compound & symmetry & functional & volume [Å³/atom] \\
\hline
Pd$_5$Mg$_5$Sb & Pmm2 & r²SCAN+rVV10 & 17.1 \\
Al$_3$Ga$_3$Os$_6$Ru$_3$GeSi$_8$ & P-1 & DFT-r2SCAN & 14.3 \\
Sn$_2$SrTlO$_6$ & Fm-3m & r²SCAN+rVV10 & 13.3 \\
Al$_9$Rh$_3$La$_2$ & Cmcm & DFT-r2SCAN & 17.5 \\